Calculations on La2PS (R-3m) with r2SCAN+rVV10 yield a resistivity times mean free path along worst axis of 20.3 ×10⁻¹⁶ Ω m².